Simulation summary

CrNb3C2N2 [P-6m2] by GGA-PBE (remark: not the ground state) → density of states within about 0.2 eV of the Fermi energy 0.530 states/eV per atom, spin polarisation near the Fermi level 13.51 %, largest on-site spin moment 1.669 Bohr magnetons
Ag3Ga [Pm-3m] by GGA-PBEsol → density 9.969 g/cc, avg. NN distance rNN 2.851 angstrom, cell length a 4.031 angstrom, avg. NN distance at the Ag site (12 neighbors) 2.851 angstrom
tetragonal Al4P3As [I-42m, tetragonal] by WC → harmonic mean of the directional hole effective masses 0.315 m_0
tetragonal LaNi2Ge2 [I4/mmm, tetragonal] by LDA → atomic volume 17 Å³ per atom
tetragonal BaO2 [I4/mmm] by HSE → computed VBM–CBM gap 3.9 eV
monoclinic Cu2PbZrTe4 [Pm, monoclinic] by PET-OMat-S (machine-learned potential) → atomic volume 28 Å³ per atom
orthorhombic CsCrTa2O7 [Pmc2_1, orthorhombic] by r²SCAN → largest on-site spin moment 2.950 Bohr magnetons
monoclinic Cs2SiSe4 [C2/m, monoclinic] by GGA-PBEsol → computed direct band gap 1.898 eV